Simulation summary

crystal & system & method & remark & log10 of an upper bound on the high-pressure rate constant in s⁻¹ (200 °C) & log10 of an upper bound on the high-pressure rate constant in s⁻¹ (300 °C) & log10 of an upper bound on the high-pressure rate constant in s⁻¹ (400 °C) \\
\hline
the gas-phase reaction BMe2(NH2) → BMe(NH2) + Me & - & a collision-limit estimate on r²SCAN-D4//PBE0-D3(BJ) & not checked against measurements & -25.4 & -17.6 & -12.2 \\
gas-phase reaction CrO2(OtBu)2 → CrO2(OtBu) + OtBu & - & a collision-limit estimate on ωB97M(2)//PBE0-D3(BJ) & not checked against measurements & -18.5 & -11.5 & -6.6 \\
gas-phase reaction Ni(CO)3(PF3) → Ni(CO)2(PF3) + CO & - & a collision-limit estimate on r²SCAN-D4//PBE0-D3(BJ) & not checked against measurements & 1.9 & 4.8 & 6.9 \\
gas-phase reaction SiH3(NiPr2) → SiH2(NiPr2) + H & - & a collision-limit estimate on ωB97M(2)//PBE0-D3(BJ) & not checked against measurements & -24.5 & -17.3 & -12.2 \\
gas-phase reaction AlH2(NH2) → AlH2 + NH2 & - & a collision-limit estimate on r²SCAN-D4//PBE0-D3(BJ) & not checked against measurements & -29.8 & -21.4 & -15.6 \\
gas-phase reaction Fe(C4H6)(CO)3 → Fe(C4H6)(CO)2 + CO & C4H6: butadiene & a collision-limit estimate on ωB97M(2)//PBE0-D3(BJ) & not checked against measurements; far from the other functionals; a ground state's spin is unsure & -16.3 & -10.1 & -5.7 \\
gas-phase reaction AlCl2(StBu) → AlCl2 + StBu & - & a collision-limit estimate on PBE0-D3(BJ) & not checked against measurements & -20.4 & -13.4 & -8.5 \\
the gas-phase reaction Mo(iPr)F5 → MoF5 + iPr & - & a collision-limit estimate on CCSD(T)//PBE0-D3(BJ) & not checked against measurements & 7.0 & 9.3 & 10.9 \\
the gas-phase reaction Al(SiH3)Cl2 → Al(SiH3)Cl + Cl & - & a collision-limit estimate on r²SCAN-D4//PBE0-D3(BJ) & not checked against measurements & -35.2 & -26.0 & -19.5 \\
the gas-phase reaction Cu(acac)(PEt3) → Cu(acac) + PEt3 & acac: acetylacetonato & a collision-limit estimate on ωB97M(2)//PBE0-D3(BJ) & not checked against measurements & -3.6 & 0.3 & 3.0 \\
gas-phase reaction IrCp(CO)2 → IrCp(CO) + CO & - & a collision-limit estimate on ωB97M(2)//PBE0-D3(BJ) & not checked against measurements; a ground state's spin is unsure & -14.1 & -8.4 & -4.4 \\
gas-phase reaction LaCp2(NMe2) → LaCp2 + NMe2 & - & a collision-limit estimate on PBE0-D3(BJ) & not checked against measurements & -16.7 & -10.5 & -6.1 \\
the gas-phase reaction AlH2(CF3) → AlH(CF3) + H & - & a collision-limit estimate on r²SCAN-D4//PBE0-D3(BJ) & not checked against measurements & -20.7 & -14.2 & -9.6 \\
the gas-phase reaction Ti(OMe)3(OSiMe3) → Ti(OMe)3 + OSiMe3 & - & a collision-limit estimate on CCSD(T)//PBE0-D3(BJ) & not checked against measurements & -32.2 & -22.9 & -16.3 \\
gas-phase reaction Cu(acnac)2 → Cu(acnac) + acnac & acnac: 4-methylamino-3-penten-2-onato & a collision-limit estimate on PBE0-D3(BJ) & not checked against measurements & -10.4 & -5.0 & -1.2 \\
gas-phase reaction Te(OSiMe3)2 → Te(OSiMe3) + OSiMe3 & - & a collision-limit estimate on ωB97M-V//PBE0-D3(BJ) & not checked against measurements & -12.0 & -6.4 & -2.4 \\